First-principles data

ZnCaSi (P63/mmc) / r²SCAN+rVV10 / spin polarization of the current (negative for minority spin) 0.0 % / √⟨v_F²⟩ 3.65 10⁵ m/s / minimum plasma frequency over all directions 1.26 eV / resistivity–MFP product 92.0 10⁻¹⁶ Ω m² / resistivity times electron mean free path along the axis where the product is smallest 91.5 10⁻¹⁶ Ω m² / resistivity–mean free path product along the least favorable axis 92.3 10⁻¹⁶ Ω m²
TaMoTe (P4/nmm) / r²SCAN / spin polarization of the current (negative for minority spin) 0.0 % / minimum plasma frequency over all directions 0.82 eV / maximum plasma frequency over all directions 4.56 eV / resistivity–MFP product 18.8 10⁻¹⁶ Ω m² / resistivity times electron mean free path along the axis where the product is smallest 12.9 10⁻¹⁶ Ω m² / resistivity–mean free path product along the least favorable axis 250.9 10⁻¹⁶ Ω m²
CuLa4Te8 (Pm) / r²SCAN+rVV10 / spin polarization of the current (negative for minority spin) 0.0 % / √⟨v_F²⟩ 14.06 10⁵ m/s / minimum plasma frequency over all directions 0.11 eV / resistivity–MFP product 66.0 10⁻¹⁶ Ω m² / resistivity times electron mean free path along the axis where the product is smallest 22.0 10⁻¹⁶ Ω m² / maximum plasma energy ħω_p 5.60 eV
CdPtPd2 (P4/mmm) / r²SCAN / spin polarization of the current (negative for minority spin) 0.0 % / minimum plasma frequency over all directions 5.83 eV / maximum plasma frequency over all directions 6.74 eV / resistivity–MFP product 8.1 10⁻¹⁶ Ω m² / resistivity times electron mean free path along the axis where the product is smallest 6.8 10⁻¹⁶ Ω m² / resistivity–mean free path product along the least favorable axis 9.0 10⁻¹⁶ Ω m²
tetragonal CuZr2 / r²SCAN / spin polarization of the current (negative for minority spin) 0.0 % / minimum plasma frequency over all directions 3.41 eV / maximum plasma frequency over all directions 4.00 eV / resistivity–MFP product 16.2 10⁻¹⁶ Ω m² / resistivity times electron mean free path along the axis where the product is smallest 14.1 10⁻¹⁶ Ω m² / resistivity–mean free path product along the least favorable axis 23.4 10⁻¹⁶ Ω m²
GaZr7 (C2/c) / r²SCAN / spin polarization of the current (negative for minority spin) 0.0 % / minimum plasma frequency over all directions 1.75 eV / maximum plasma frequency over all directions 2.26 eV / resistivity–MFP product 24.1 10⁻¹⁶ Ω m² / resistivity times electron mean free path along the axis where the product is smallest 19.9 10⁻¹⁶ Ω m² / resistivity–mean free path product along the least favorable axis 32.9 10⁻¹⁶ Ω m²
CuRuCsAs2 (I-4m2) / r²SCAN / spin polarization of the current (negative for minority spin) 0.0 % / minimum plasma frequency over all directions 0.63 eV / maximum plasma frequency over all directions 4.51 eV / resistivity–MFP product 19.5 10⁻¹⁶ Ω m² / resistivity times electron mean free path along the axis where the product is smallest 13.1 10⁻¹⁶ Ω m² / resistivity–mean free path product along the least favorable axis 687.2 10⁻¹⁶ Ω m²
NiMnAsP (P3m1) / r²SCAN / spin polarization of the current (negative for minority spin) 0.0 % / minimum plasma frequency over all directions 4.36 eV / maximum plasma frequency over all directions 4.78 eV / resistivity–MFP product 12.4 10⁻¹⁶ Ω m² / resistivity times electron mean free path along the axis where the product is smallest 11.6 10⁻¹⁶ Ω m² / resistivity–mean free path product along the least favorable axis 14.2 10⁻¹⁶ Ω m²
GaMgBa (P4/nmm) / r²SCAN / spin polarization of the current (negative for minority spin) 0.0 % / minimum plasma frequency over all directions 0.94 eV / maximum plasma frequency over all directions 3.92 eV / resistivity–MFP product 20.9 10⁻¹⁶ Ω m² / resistivity times electron mean free path along the axis where the product is smallest 14.4 10⁻¹⁶ Ω m² / resistivity–mean free path product along the least favorable axis 232.8 10⁻¹⁶ Ω m²
Nb3AsTe3 (P63/m) / r²SCAN+rVV10 / spin polarization of the current (negative for minority spin) 0.0 % / √⟨v_F²⟩ 2.84 10⁵ m/s / minimum plasma frequency over all directions 1.32 eV / resistivity–MFP product 52.3 10⁻¹⁶ Ω m² / resistivity times electron mean free path along the axis where the product is smallest 30.1 10⁻¹⁶ Ω m² / resistivity–mean free path product along the least favorable axis 82.8 10⁻¹⁶ Ω m²
Al16Ti28N17 (P3m1) / r²SCAN / spin polarization of the current (negative for minority spin) 0.0 % / minimum plasma frequency over all directions 0.08 eV / maximum plasma frequency over all directions 3.75 eV / resistivity–MFP product 20.8 10⁻¹⁶ Ω m² / resistivity times electron mean free path along the axis where the product is smallest 13.9 10⁻¹⁶ Ω m² / √⟨v_F²⟩ 3.35 10⁵ m/s
Ga2PdTh (Cmcm) / r²SCAN / spin polarization of the current (negative for minority spin) 0.0 %
Sc5Pt2 (C2/c) / GGA-PBE / spin polarization of the current (negative for minority spin) 0.0 %
In2YLi (Fm-3m) / r²SCAN / spin polarization of the current (negative for minority spin) 0.0 %
YLaPbO2 (C2/m) / r²SCAN+rVV10 / spin polarization of the current (negative for minority spin) 0.0 % / √⟨v_F²⟩ 5.62 10⁵ m/s / minimum plasma frequency over all directions 0.77 eV / resistivity–MFP product 33.5 10⁻¹⁶ Ω m² / resistivity times electron mean free path along the axis where the product is smallest 14.4 10⁻¹⁶ Ω m² / resistivity–mean free path product along the least favorable axis 172.2 10⁻¹⁶ Ω m²
Ti36Al20N21 (P3m1) / r²SCAN / spin polarization of the current (negative for minority spin) 0.0 % / minimum plasma frequency over all directions 0.00 eV / maximum plasma frequency over all directions 3.81 eV / resistivity–MFP product 20.3 10⁻¹⁶ Ω m² / resistivity times electron mean free path along the axis where the product is smallest 13.5 10⁻¹⁶ Ω m² / √⟨v_F²⟩ 3.37 10⁵ m/s
A15 AuZr3 / r²SCAN / spin polarization of the current (negative for minority spin) 0.0 % / minimum plasma frequency over all directions 3.65 eV / maximum plasma frequency over all directions 3.65 eV / resistivity–MFP product 14.2 10⁻¹⁶ Ω m² / resistivity times electron mean free path along the axis where the product is smallest 14.2 10⁻¹⁶ Ω m² / resistivity–mean free path product along the least favorable axis 14.2 10⁻¹⁶ Ω m²
FeLuB2 (Pnma) / r²SCAN / spin polarization of the current (negative for minority spin) 0.0 % / minimum plasma frequency over all directions 0.83 eV / maximum plasma frequency over all directions 1.02 eV / resistivity–MFP product 78.6 10⁻¹⁶ Ω m² / resistivity times electron mean free path along the axis where the product is smallest 66.7 10⁻¹⁶ Ω m² / resistivity–mean free path product along the least favorable axis 91.8 10⁻¹⁶ Ω m²
Mo6NaS8 (P-3) / r²SCAN / spin polarization of the current (negative for minority spin) -25 % / minimum plasma frequency over all directions 0.92 eV / maximum plasma frequency over all directions 2.68 eV / resistivity–MFP product 32.9 10⁻¹⁶ Ω m² / resistivity times electron mean free path along the axis where the product is smallest 14.3 10⁻¹⁶ Ω m² / resistivity–mean free path product along the least favorable axis 94.1 10⁻¹⁶ Ω m²
W2VB4 (Immm) / r²SCAN / spin polarization of the current (negative for minority spin) 0.0 % / minimum plasma frequency over all directions 5.60 eV / maximum plasma frequency over all directions 5.90 eV / mean ρλ 8.9 10⁻¹⁶ Ω m² / resistivity times electron mean free path along the axis where the product is smallest 8.4 10⁻¹⁶ Ω m² / resistivity–mean free path product along the least favorable axis 9.3 10⁻¹⁶ Ω m²
Zn4La3NaI2 (R-3m) / r²SCAN / spin polarization of the current (negative for minority spin) 18 % / minimum plasma frequency over all directions 0.09 eV / maximum plasma frequency over all directions 1.41 eV / resistivity–MFP product 106.8 10⁻¹⁶ Ω m² / resistivity times electron mean free path along the axis where the product is smallest 71.5 10⁻¹⁶ Ω m² / √⟨v_F²⟩ 2.52 10⁵ m/s
HfNd3Sb5 (P63/mcm) / r²SCAN+rVV10 / spin polarization of the current (negative for minority spin) 0.0 % / √⟨v_F²⟩ 5.02 10⁵ m/s / minimum plasma frequency over all directions 1.88 eV / resistivity–MFP product 30.4 10⁻¹⁶ Ω m² / resistivity times electron mean free path along the axis where the product is smallest 16.0 10⁻¹⁶ Ω m² / resistivity–mean free path product along the least favorable axis 55.2 10⁻¹⁶ Ω m²
IrY2LaI3 (P21/m) / r²SCAN+rVV10 / spin polarization of the current (negative for minority spin) 0.0 % / √⟨v_F²⟩ 1.94 10⁵ m/s / minimum plasma frequency over all directions 0.48 eV / resistivity–MFP product 65.0 10⁻¹⁶ Ω m² / resistivity times electron mean free path along the axis where the product is smallest 28.0 10⁻¹⁶ Ω m² / resistivity–mean free path product along the least favorable axis 284.7 10⁻¹⁶ Ω m²
Bi3Ba (Pm-3m) / r²SCAN / spin polarization of the current (negative for minority spin) 0.0 % / minimum plasma frequency over all directions 6.28 eV / maximum plasma frequency over all directions 6.28 eV / resistivity–MFP product 13.3 10⁻¹⁶ Ω m² / resistivity times electron mean free path along the axis where the product is smallest 13.3 10⁻¹⁶ Ω m² / resistivity–mean free path product along the least favorable axis 13.3 10⁻¹⁶ Ω m²